Calculations on the reaction Mo(CO)6 → Mo(CO)5* + CO* at a full inhibitor layer of butylphosphonic acid (bound by BuPO3H2 → PC4H10O3* + ½ H2; 5.6 per nm²), less one molecule per cell, on clean (100)-oriented TiN surface (supercell area of 1.78 nm²) with rev-vdW-DF2//r2SCAN+rVV10 (remark: not checked against measurements; a surface atom is drawn up, over an unknown barrier; from a constrained structure, not a true saddle; its electronic state is in doubt) yield an activation barrier relative to the adsorbed state of 6.30 eV.